First-principles data

crystal, symmetry, system, theory, remark, result
α-cristobalite SiO₂(101) with 4.9 single Si-OH groups per nm², -, "etch step (*O)3SiF + HF(g) + H2O(g) → (*O)2SiF2 + *OH + H2O(g) (HF breaking the Si-O back bond, with H2O as the proton's relay; biaxially strained by +4%), 1.76 nm² slab cell", transition-state theory on ωB97M-V//r2SCAN+rVV10 with a CCSD(T) cluster correction, r2SCAN+rVV10 missed its lab check on barriers, log10 of the kinetic constant in s⁻¹ for the adsorbed molecule passing over the barrier at 25 °C -7.4; log10 of the kinetic constant in s⁻¹ for the adsorbed molecule passing over the barrier at 250 °C 0.7; log10 of the kinetic constant in s⁻¹ for the adsorbed molecule passing over the barrier at 600 °C 5.0
diffusion of the pair of substitutional Ti and a vacancy on Si sites along the (211) twin boundary in C11b WSi2, -, -, PBEsol, not checked against measurements, E_segr vs the same defect in bulk WSi₂ (<0 = bound) -1.89 eV
a shorted capacitor of polar (Pca21) Hf0.5Zr0.5O2 (001) between N-ended TiN(111) electrodes, -, "8 cation planes thick, ordered alloy, rock-salt TiN strained to fit the film, abrupt single-domain model, polarization counted from cubic fluorite, with 1/2 O added for each outermost cation at its top interface, polarized away from the top interface", TASK on r2SCAN+rVV10 geometries, the same calculation in HSE06 missed its lab check; an electrode reconstructed, φ_Bn at the interface where P points from the electrode into the film 3.65 eV; E_C − E_F at the interface that the polarisation points towards 4.95 eV; p-type SBH (polarization away from the interface) 1.73 eV; φ_Bp at the interface where P points from the film into the electrode 0.43 eV
elementary step H₂* + F* → HF* + H* on Mo₅Si₃(110) with Si termination, -, -, optB88-vdW//rev-vdW-DF2, the same calculation in rev-vdW-DF2 missed its lab check; DFT didn't follow the whole path, E_act vs. separately adsorbed reactants 0.89 eV
aqueous OH⁻ attack on the Si-H bond in Si(CH₃)₃-H as a cluster model of hydrogen-rich SiC or SiCO, -, "associative attack at 1 molar etchant, with 3 more water molecules included explicitly", r2SCAN-D4/SMD//B3LYP-D4, this method missed its lab check; the change with temperature is unreliable, common logarithm of the transition-state theory (TST) rate per bond per second in 1 molar etchant at 80 °C -0.5
"lithium and niobium co-doped GaN, rocksalt phase, at 16.7% and 16.7% of the cation sites, respectively", -, "stress-free, Ga₃₂Li₈Nb₈N₄₈ SQS supercell, one configuration", r2SCAN+rVV10, not checked against measurements, a-axis lattice parameter 4.268 Å
H₃O⁺-promoted acid hydrolysis of the Si-Cl bond of the halogen-etched Si model cluster Si(SiH₃)₃-Cl in water, -, "associative attack at 1 molar etchant, with 2 more water molecules included explicitly", LC-ωPBE-D3(BJ)/SMD//B3LYP-D4, "this method missed its lab check; no saddle was found, so a constrained structure stands in for it; probably too high, as the hydronium must stay beside the bond", "activation free energy from the separated reactants to the first transition state (Si–O bond formation) at 25 °C 79.1 kJ/mol; ΔG(TS2, Si–Cl cleavage + H transfer) vs. separated reactants at 25 °C 83.7 kJ/mol"
ZnSe (F-43m) with Cl on 1.56% of the Se sites (3.4×10²⁰ cm⁻³), -, "periodic array of neutral dopants, at the undoped r2SCAN lattice, no spin-orbit coupling", r2SCAN, not checked against measurements, ε_F − ε_c 0.853 eV
MgO, Fm-3m, "N on O's site, net spin 2 μB at charge +1 and 1 μB at charge 0", HISS, such values missed their lab check, vertical photoluminescence energy for electron capture at charge +1 4.80 eV; vertical photoionisation energy for electron release from charge state 0 7.47 eV; vertical photoluminescence energy for hole capture at charge 0 0.34 eV; vertical photoionisation energy for hole release from charge state +1 3.01 eV
WS₂ multilayer of 6 layers stacked AbA CaC AbA BcB CaC AbA, -, "stacking notation starts at the bottom, capitals mark anions", r2SCAN+rVV10, not checked against measurements, fraction of the CBM state localized on layer 5 from the bottom 3 %; fraction of the CBM state localized on layer 6 from the bottom 0.00 %
P diffusion along the Σ5 (210)[001] symmetric tilt grain boundary in fcc Rh, -, -, r2SCAN, this method missed its lab check, energy change on segregation from the lowest-energy site in bulk Rh (negative if energetically favourable) -1.89 eV
"Al,P co-doped antipolar orthorhombic Pbca Hf₀.₅Zr₀.₅O₂ with 6.25% Al and 6.25% P on the cation sites", -, "stress-free, Hf₁₄Zr₁₄Al₂P₂O₆₄ SQS supercell, one configuration", HSE06 on r2SCAN+rVV10 geometries, not checked against measurements, energy above the polar orthorhombic phase (Pca2_1) 42.9 meV per formula unit
m-ZrO₂, -, "lanthanum-tantalum pair (La_{Zr}–Ta_{Zr}), charge +1, spin 1/2, about C1 symmetry, nucleus: La with 7 O at 2.24 to 2.46 Å, part of the defect, 4.42 Å from the atom with the most spin", HSE06, "hardly checked against measurements for such a metal; a lower, rearranged state exists; the isotropic part lacks core polarization", ¹³⁹La isotropic hyperfine coupling constant 85.1 MHz; ¹³⁹La dipolar hyperfine term A_dip (A∥ = A_iso + 2A_dip) 28.3 MHz
V2N, P-31m, "Sn on N's site, the lowest of the inequivalent sites, rich limits set by the pure elements or spontaneous vacancies, ignoring other compounds", RPBE on r2SCAN geometries, not checked against measurements, heat of solution of bulk tin at the V-rich limit 5.85 eV; heat of solution of bulk tin at the N-rich limit 8.40 eV
Si substituting for Ir at the coincidence interface of IrAl(110) with Ta-terminated WC-type TaN(0001), -, "one solute atom per 1.14 nm², matched at 9:16 surface cells, rotated by 5.9°, TaN strained by -0.4% and -4.2%", PBEsol, "the same calculation in r2SCAN missed its lab check; an idealized interface, with no sites tried inside the TaN; the conductor would break within itself first", "Rice-Wang embrittlement energy per solute atom, signed negative for embrittlers and positive for cohesion enhancers, solute ending up on the TaN fracture surface -0.69 eV"
polar orthorhombic (Pca21) ZrO2 with Ti on 12.5% of the cation sites, -, "(111) film at 0% biaxial strain, one quasi-random Zr28Ti4O64 cell, uniform polarization reversal through the tetragonal structure", r2SCAN+rVV10, -, average anion displacement relative to the cations 0.547 Å; effective anion charge averaged over the switching path -1.97 e
the reaction Ni(CH2CHCH2)(Cp)* → Ni(CH2CHCH)(Cp)* + H* on Si-terminated NiSi2(111) precovered with 5.2 CH3 per nm², -, 1.15 nm² cell, optB88-vdW//rev-vdW-DF2, the same calculation in rev-vdW-DF2 missed its lab check on clean surfaces' barriers; it binds differently on the clean surface, ΔE_TS relative to the clean surface (gas-phase reference for both) 0.82 eV
monoclinic HfO₂, -, "arsenic incorporated on the hafnium sublattice (As_{Hf}), 1E20 defects/cc, defect charge +1, free-carrier scattering off", HSE06 (partly with r2SCAN force constants) + T-matrix and Boltzmann transport, the same calculation in r2SCAN missed its lab check on dopants that give free carriers; the host's anharmonic force constants fit less well than usual, mean inverse phonon lifetime at 1.5 THz from the defect mass difference alone 0.36 ns⁻¹; mean inverse phonon lifetime at 2 THz from the defect mass difference alone 1.2 ns⁻¹; mean inverse phonon lifetime at 3 THz from the defect mass difference alone 7.9 ns⁻¹; mean inverse phonon lifetime at 4 THz from the defect mass difference alone 29 ns⁻¹; mean inverse phonon lifetime at 6 THz from the defect mass difference alone 43 ns⁻¹; mean inverse phonon lifetime at 8 THz from the defect mass difference alone 43 ns⁻¹
gas-phase dissociation Co(CO)2(NO)(NMe3)⁺ → Co(CO)2(NMe3) + NO⁺, -, -, ωB97M-V//ωB97X-D3(BJ), not checked against measurements; far from the other functionals; spin-contaminated, D(0 K) 4.65 eV
inverse spinel Zn₂SnO₄, "P4₁22, tetragonal", barium incorporated on the tin sublattice (Ba_{Sn}), r2SCAN with HSE06 band edges, the carriers may be the host's own; a charge may not be stable; the host's gap may be too narrow; the carriers probably lie mostly on the host's atoms, (1+/3+) charge transition level above the VBM 0.54 eV; (1+/3+) charge transition level below the CBM 2.73 eV
"loss of CH₃ from adsorbed Ta(CH₃)₃Cl₂, giving Ta(CH₃)₂Cl₂* and CH₃*, on Al-terminated Al₃Ta(110) already carrying 7.2 CH₃ per nm²", -, slab cell with a surface area of 1.4 nm², RPBE//rev-vdW-DF2, "the layer has a lower arrangement that the search missed; the barrier may be too high, as the path starts above the reactants' lowest state; the layer rearranges into a higher form than its reference, and a lower one may exist; a lower path may have been missed; only an estimate, as no saddle converged; DFT didn't follow the whole path; the reactant is unbound in this method, so this means little", activation barrier relative to the adsorbed reactant 1.77 eV
reaction Co(Me-amd)2(g) + Si2H6(g) → CoSi2(s) + 2 CH3CHNCH3(g) + 2 HCN(g) + 4 H2(g), -, "Me-amd: N,N'-dimethylacetamidinate", r2SCAN+rVV10//rev-vdW-DF2, "this method missed its lab check, putting depositions too far uphill", ΔE_elec of reaction 1.40 eV; reaction free energy at 200 °C with each gas at 1 bar -2.77 eV; reaction free energy at 300 °C with each gas at 1 bar -3.52 eV; reaction free energy at 400 °C with each gas at 1 bar -4.26 eV
MgZn3Se4, P-43m, "Al on Mg's site, an ordered alloy, in the growth that favours it most, with chemical potentials relative to the elements of -0.07 eV for Al and -1.24 eV for Mg", r2SCAN with HSE06 band edges + a hydrogenic model with r2SCAN's band mass, not checked against measurements, "defect formation energy ΔH_D,q (q = 0, E_F = E_V) 0.73 eV"
amorphous In-Ga-O with In:Ga = 1:5, -, "O atom (bonded to 3 Ga; 2.78 Å from the defect) at an O vacancy holding one H (charge -1; as H on metal; the missing O was bonded to 1 In and 2 Ga; nearest metals Ga at 1.7 Å, In at 1.8 Å, Ga at 2.2 Å, Ga at 3.2 Å and Ga at 3.3 Å)", HSE06 on r2SCAN geometries, "such values missed their lab check; a learned potential made the glass; metals trap two of the electrons, and in HSE06 such forms are almost never as stable as charge +1", oxygen-17 quadrupolar coupling C_Q 4.59 MHz